Computed values

1. tetragonal ZrNi$_2$Cu (space group I4/mmm), (100) facet, thickness t = 5.7 Å: MACE-MPA-0 (machine-learned potential) surface energy 1.7 J/m2
2. orthorhombic Sc$_3$Mn$_2$PdGe$_3$ (space group Amm2), (010) facet, thickness t = 16.9 Å: DFT (r2SCAN) (remark: not the ground state; doubtful) surface energy 1.7 J/m2
3. MgSc5N6 (space group C2/m), (010) surface, 14.2 Å film: HISS (remark: doubtful: it includes the strain energy of another functional's geometry) surface energy 2.8 J/m2
4. K2PdS2 (space group Pbam), (100) surface, 6.8 Å film: DFT (r2SCAN) surface energy 0.3 J/m2
5. Mg2La3In (space group P4/mmm), (110) surface, 11.0 Å film: r2SCAN+rVV10 surface energy 0.9 J/m2
6. monoclinic La$_2$PdGe$_2$ (space group C2/m), (010) facet, thickness t = 6.6 Å: vdW-DF3-opt1 (remark: doubtful: it includes the strain energy of another functional's geometry) surface energy 1.4 J/m2
7. trigonal Ta$_3$MoGa$_2$C$_2$ (space group P3m1), (11-20) facet, thickness t = 6.2 Å: PET-MAD-S 1.6 (machine-learned potential) surface energy 2.7 J/m2
8. tetragonal BaScAu (space group P4/nmm), (100) facet, thickness t = 12.0 Å: AM05 (remark: doubtful: it includes the strain energy of another functional's geometry) surface energy 1.0 J/m2